crystal, symmetry, method, result
MoN, P63/mmc, DFT-PBEsol, DOS within ~0.2 eV of E_F 0.381 states/eV per atom
trigonal Fe2Ni, No. 164, DFT-PBEsol, net magnetic moment μ 1.88 μB per atom
α-magnesium hydride, No. 136, GW (G0W0 from PBE), computed energy band gap 5.79 eV
InGaSeTe, P-6m2, PBE+D3(BJ), bulk modulus B 28 GPa